Calculations on Pt₃Zn₇ (space group Im-3m, cubic) with PET-OMAD-S (machine-learned potential) yield a polycrystalline shear modulus in the Voigt-Reuss-Hill approximation of 10.02 GPa, an E_VRH of 29.00 GPa, an elastic stiffness coefficient c11 of 128.1 GPa, an elastic stiffness coefficient c12 of 73.63 GPa, an elastic stiffness coefficient c44 of 4.34 GPa and a ν_VRH of 0.447.
Calculations on SnGe2SiO8 (space group Cmm2) with rigid-ion Morse (force field) yield a polycrystalline shear modulus in the Voigt-Reuss-Hill approximation of 144.2 GPa and an E_VRH of 367.2 GPa.
With DFT (LDA), we obtain for NaCuS (space group P4/nmm, tetragonal) a polycrystalline shear modulus in the Voigt-Reuss-Hill approximation of 31.28 GPa, an E_VRH of 80.36 GPa, an elastic stiffness coefficient c11 of 123.1 GPa, an elastic stiffness coefficient c12 of 24.66 GPa and an elastic stiffness coefficient c13 of 42.06 GPa.
With DFT-PBE, we obtain for Cu₄Br₃Cl (space group Pm-3m, cubic) a polycrystalline shear modulus in the Voigt-Reuss-Hill approximation of 9.94 GPa, an E_VRH of 28.04 GPa, an elastic stiffness coefficient c11 of 61.95 GPa, an elastic stiffness coefficient c12 of 47.90 GPa, an elastic stiffness coefficient c44 of 12.53 GPa and a ν_VRH of 0.411.
With EAM (force field), we obtain for CoPdNi₂ (space group I-4m2, tetragonal) a polycrystalline shear modulus in the Voigt-Reuss-Hill approximation of 56.90 GPa, an E_VRH of 152.6 GPa, an elastic stiffness coefficient c11 of 198.2 GPa, an elastic stiffness coefficient c12 of 143.1 GPa, an elastic stiffness coefficient c13 of 138.8 GPa and an elastic stiffness coefficient c33 of 205.1 GPa.
Calculations on PtNi₃SiGe₃ (space group Pm, monoclinic) with SevenNet-l3i5 (machine-learned potential) yield a polycrystalline shear modulus in the Voigt-Reuss-Hill approximation of 40.28 GPa and an E_VRH of 110.8 GPa.
Calculations on Fe2PtPdNi8 (space group P2/m) with EAM (force field) yield a polycrystalline shear modulus in the Voigt-Reuss-Hill approximation of 64.85 GPa, an E_VRH of 173.1 GPa, a ν_VRH of 0.334, a speed of sound (longitudinal, polycrystalline) of 4.950 km s⁻¹, a transverse sound velocity v_t of the polycrystalline aggregate of 2.470 km s⁻¹ and a θ_D^el of 365.6 K.
With DFT-PBEsol, we obtain for Na3SbS4 (space group I-43m) a polycrystalline shear modulus in the Voigt-Reuss-Hill approximation of 6.47 GPa, an E_VRH of 17.86 GPa, an elastic stiffness coefficient c11 of 46.41 GPa, an elastic stiffness coefficient c12 of 14.45 GPa and an elastic stiffness coefficient c44 of 3.15 GPa.